DFT results

## Cs3SiB11H2 (I4mm)
r2SCAN+rVV10 results
formation energy from the elements: -0.17 eV per atom

## Ta3Ru8Sn5 (Cmmm, #65)
r²SCAN results
formation energy from the elements: -0.27 eV per atom

## ZrCu2As2 (P-3m1, #164)
r²SCAN results
formation energy from the elements: -0.59 eV per atom

## HfTe3 (P21/m, #11)
r2SCAN+rVV10 results
formation energy from the elements: -0.73 eV per atom

## Pt2CuAl (P4/mmm)
r²SCAN results
formation energy from the elements: -0.75 eV per atom

## VW8O25 (P2, #3)
r²SCAN results
formation energy from the elements: -2.33 eV per atom

## beta-NaVO3 (Pnma)
r2SCAN+rVV10 results
formation energy from the elements: -2.51 eV per atom
measured: NaVO3 (C2/c): formation enthalpy = -1151 kJ/mol (298 K)

## Cu11Au7Si2 (C2)
r²SCAN results
formation energy from the elements: -0.03 eV per atom